r2SCAN+SOC predicts that tetragonal Sr₂RhPt₃Si₄ (P4̄m2) has a density of states within about 0.2 eV of the Fermi level of 0.472 states/eV per atom.
MS-B86bl gives CaMnPH (P63mc) (on the lattice of CaZnPH) a density of states within about 0.2 eV of the Fermi level of 0.312 states/eV per atom, a spin polarisation near the Fermi level of -58.59 % and a largest spin moment on one atom of 4.181 μB.
r2SCAN meta-GGA gives monoclinic LaRuPbSi (P2₁/m) a density of states within about 0.2 eV of the Fermi level of 0.388 states/eV per atom.
HSE06 hybrid DFT predicts that SbBTe (R-3m) has a density of states within about 0.2 eV of the Fermi level of 0.352 states/eV per atom.
rev-vdW-DF2 gives rhombohedral Mg₂Pt₃Si (R3̄m) a density of states within about 0.2 eV of the Fermi level of 0.239 states/eV per atom.
r2SCAN meta-GGA gives orthorhombic ordered LaPtSi₀.₅Ge₁.₅ (Amm2) (+3% strain along [001], no Poisson relaxation) a density of states within about 0.2 eV of the Fermi level of 0.348 states/eV per atom and a uniaxial stress, positive in tension of 4.959 GPa.
DFT (PBEsol) gives orthorhombic WNiAl (Cmmm) a density of states within about 0.2 eV of the Fermi level of 0.629 states/eV per atom.
MS2 predicts that trigonal TiMo₅ (P3̄m1) has a density of states within about 0.2 eV of the Fermi level of 0.525 states/eV per atom.
DFT (PBEsol) gives monoclinic IrRhSi₂ (P2₁/m) (ε_biax = -1% in the (010) plane) (remark: doubtful: the average over energy may be far from the value at the Fermi level itself, and can even change the other way) a density of states within about 0.2 eV of the Fermi level of 0.367 states/eV per atom.
r2SCAN meta-GGA gives cubic Mn₂CoPb (F4̄3m) a density of states within about 0.2 eV of the Fermi level of 0.205 states/eV per atom, a mean Fermi velocity of 7.806 10⁵ m/s, a spin polarisation near the Fermi level of 77.02 % and a largest spin moment on one atom of 3.862 μB.
PBEsol+SOC gives LaCo2Zn2 (I4/mmm) (on the lattice of LaPt2Zn2) a density of states within about 0.2 eV of the Fermi level of 1.262 states/eV per atom, a largest spin moment on one atom of 1.055 μB and a largest orbital moment on one atom, in size of 0.138 μB.
r2SCAN meta-GGA gives tetragonal copper monotelluride (P4₂/mnm) a density of states within about 0.2 eV of the Fermi level of 0.823 states/eV per atom.